YTaN2 in Pnma by DFT (r2SCAN) => bulk modulus 230 GPa
GaAsO3 in P-1 by r2SCAN+rVV10 => bulk modulus 22 GPa
CsZnCoTe3 in No. 20 by r2SCAN+rVV10 => bulk modulus 15 GPa
K5As4 in No. 88 by r2SCAN+rVV10 => bulk modulus 15 GPa
Ca2PtSi3 in No. 191 by DFT (r2SCAN) => bulk modulus 81 GPa
Cu2Ta4O11 in P21/c by DFT (r2SCAN) => bulk modulus 194 GPa
Cd6Zn(SH)S6Cl in No. 31 by DFT (r2SCAN) => bulk modulus 32 GPa
CuGe12Si16P3 in No. 1 by r2SCAN+rVV10 => bulk modulus 88 GPa
SrSc2O4 in Cmcm by DFT (r2SCAN) => bulk modulus 155 GPa
Hf4Sn2N3 in P-6m2 by DFT (r2SCAN) => bulk modulus 149 GPa
zinc-blende ZnS by DFT (r2SCAN) => bulk modulus 78 GPa; vs observed: bulk modulus 77.6 GPa (zincblende)
SrBe2BO4F in No. 159 by DFT (r2SCAN) => bulk modulus 165 GPa